DFT results

Pt₂Al₃ in No. 164
functional: r2SCAN + Boltzmann transport
remark: this method missed its lab check
a-axis phonon-limited resistivity at 373 K: 6.59 μΩ cm
c-axis phonon-limited resistivity at 373 K: 12.0 μΩ cm
average electrical resistivity over crystal directions at 373 K, phonon scattering only: 7.76 μΩ cm

LaOs2Si2 in I4/mmm
functional: RPBE + Boltzmann transport
remark: the same calculation in r2SCAN missed its lab check
a-axis phonon-limited resistivity at 373 K: 34.9 μΩ cm
c-axis phonon-limited resistivity at 373 K: 15.9 μΩ cm
average electrical resistivity over crystal directions at 373 K, phonon scattering only: 25.0 μΩ cm

gamma-TiCu in P4/nmm
functional: r2SCAN + Boltzmann transport
remark: this method missed its lab check
a-axis phonon-limited resistivity at 373 K: 21.1 μΩ cm
c-axis phonon-limited resistivity at 373 K: 33.4 μΩ cm
average electrical resistivity over crystal directions at 373 K, phonon scattering only: 24.1 μΩ cm

bct indium
functional: PBEsol + Boltzmann transport
a-axis phonon-limited resistivity at 373 K: 8.91 μΩ cm
c-axis phonon-limited resistivity at 373 K: 8.99 μΩ cm
average electrical resistivity over crystal directions at 373 K, phonon scattering only: 8.94 μΩ cm

AlB2-type magnesium diboride in No. 191
functional: RPBE + Boltzmann transport
remark: the same calculation in r2SCAN missed its lab check
a-axis phonon-limited resistivity at 373 K: 10.5 μΩ cm
c-axis phonon-limited resistivity at 373 K: 9.79 μΩ cm
average electrical resistivity over crystal directions at 373 K, phonon scattering only: 10.3 μΩ cm

tetragonal WSi2 in I4/mmm
functional: r2SCAN + spin-orbit coupling + Boltzmann transport
remark: the same calculation in r2SCAN missed its lab check
a-axis phonon-limited resistivity at 373 K: 17.4 μΩ cm
c-axis phonon-limited resistivity at 373 K: 11.6 μΩ cm
average electrical resistivity over crystal directions at 373 K, phonon scattering only: 14.9 μΩ cm

hexagonal close-packed titanium
functional: PBEsol + Boltzmann transport
remark: the lattice has imaginary phonons at 295 K in one or more functionals; the mean free path is too short for Boltzmann transport to be reliable
a-axis phonon-limited resistivity at 373 K: 61.9 μΩ cm
c-axis phonon-limited resistivity at 373 K: 59.7 μΩ cm
average electrical resistivity over crystal directions at 373 K, phonon scattering only: 61.1 μΩ cm

Al₄Ca in No. 139
functional: PBEsol + Boltzmann transport
remark: the same calculation in r2SCAN missed its lab check
a-axis phonon-limited resistivity at 373 K: 23.4 μΩ cm
c-axis phonon-limited resistivity at 373 K: 49.6 μΩ cm
average electrical resistivity over crystal directions at 373 K, phonon scattering only: 28.4 μΩ cm

ε-NiIn in P6/mmm
functional: r2SCAN + Boltzmann transport
remark: this method missed its lab check
a-axis phonon-limited resistivity at 373 K: 31.6 μΩ cm
c-axis phonon-limited resistivity at 373 K: 4.45 μΩ cm
average electrical resistivity over crystal directions at 373 K, phonon scattering only: 10.4 μΩ cm

hcp Ru in P63/mmc
functional: r2SCAN + Boltzmann transport
a-axis phonon-limited resistivity at 373 K: 9.15 μΩ cm
c-axis phonon-limited resistivity at 373 K: 7.02 μΩ cm
average electrical resistivity over crystal directions at 373 K, phonon scattering only: 8.31 μΩ cm

B19 MoIr in Pmma
functional: r2SCAN + Boltzmann transport
remark: this method missed its lab check; the phonons aren't converged
a-axis phonon-limited resistivity at 373 K: 14.4 μΩ cm
electron-phonon resistivity at 373 K along [010]: 14.6 μΩ cm
c-axis phonon-limited resistivity at 373 K: 14.6 μΩ cm
average electrical resistivity over crystal directions at 373 K, phonon scattering only: 14.6 μΩ cm

CrB-type niobium monoboride
functional: PBEsol + Boltzmann transport
remark: the same calculation in r2SCAN missed its lab check
a-axis phonon-limited resistivity at 373 K: 15.7 μΩ cm
electron-phonon resistivity at 373 K along [010]: 11.1 μΩ cm
c-axis phonon-limited resistivity at 373 K: 10.3 μΩ cm
average electrical resistivity over crystal directions at 373 K, phonon scattering only: 12.0 μΩ cm

Y2Rh3Ge in R-3m
functional: PBEsol + Boltzmann transport
remark: the same calculation in r2SCAN missed its lab check
a-axis phonon-limited resistivity at 373 K: 50.1 μΩ cm
c-axis phonon-limited resistivity at 373 K: 19.5 μΩ cm
average electrical resistivity over crystal directions at 373 K, phonon scattering only: 32.9 μΩ cm

YCo₂Si₂ in No. 139
functional: r2SCAN + Boltzmann transport
remark: this method missed its lab check
a-axis phonon-limited resistivity at 373 K: 21.8 μΩ cm
c-axis phonon-limited resistivity at 373 K: 10.5 μΩ cm
average electrical resistivity over crystal directions at 373 K, phonon scattering only: 16.0 μΩ cm

CrB-type vanadium monoboride
functional: r2SCAN + Boltzmann transport
remark: this method missed its lab check
a-axis phonon-limited resistivity at 373 K: 18.6 μΩ cm
electron-phonon resistivity at 373 K along [010]: 12.3 μΩ cm
c-axis phonon-limited resistivity at 373 K: 12.4 μΩ cm
average electrical resistivity over crystal directions at 373 K, phonon scattering only: 13.9 μΩ cm

Ca₂MgPt₂ in No. 71
functional: r2SCAN + Boltzmann transport
remark: this method missed its lab check
a-axis phonon-limited resistivity at 373 K: 10.3 μΩ cm
electron-phonon resistivity at 373 K along [010]: 10.7 μΩ cm
c-axis phonon-limited resistivity at 373 K: 16.1 μΩ cm
average electrical resistivity over crystal directions at 373 K, phonon scattering only: 11.9 μΩ cm

PdBi in No. 194
functional: RPBE + Boltzmann transport
remark: the same calculation in r2SCAN missed its lab check
a-axis phonon-limited resistivity at 373 K: 15.7 μΩ cm
c-axis phonon-limited resistivity at 373 K: 20.6 μΩ cm
average electrical resistivity over crystal directions at 373 K, phonon scattering only: 17.0 μΩ cm

Pt₂CuIn in No. 123
functional: r2SCAN + Boltzmann transport
remark: this method missed its lab check
a-axis phonon-limited resistivity at 373 K: 11.3 μΩ cm
c-axis phonon-limited resistivity at 373 K: 6.66 μΩ cm
average electrical resistivity over crystal directions at 373 K, phonon scattering only: 9.15 μΩ cm